Simulation summary

Calculations on La3TiSb5 in P63/mcm with DFT (r2SCAN) (remark: doubtful) yield a DOS within ~0.4 eV of E$_F$ of 0.379 states/eV per atom.

Calculations on MnRuLaSi$_2$ in C2 with DFT-PBEsol yield a DOS within ~0.4 eV of E$_F$ of 0.678 states/eV per atom, a spin polarization P close to the Fermi level of -24.54 %, a maximum site-projected spin moment of 2.068 μ_B and an energy per atom referenced to the I$\bar{4}$m2 atomic arrangement of 13.84 meV per atom.

With N12-SX, we obtain for Al$_3$B$_5$Sb$_5$As$_3$ in P3m1 a DOS within ~0.4 eV of E$_F$ of 0.100 states/eV per atom.

With DFT (r2SCAN), we obtain for TaNb10 in C2/m (+1.5% biaxial strain in the (001) plane) a DOS within ~0.4 eV of E$_F$ of 1.352 states/eV per atom, a strain-induced change in total energy of 3.069 meV per atom and a mean biaxial stress (tension positive) of 2.040 GPa.